First-principles data

Within DFT-PBEsol, B2 CaHg is found to have a volume of 25.8 Å³ per atom.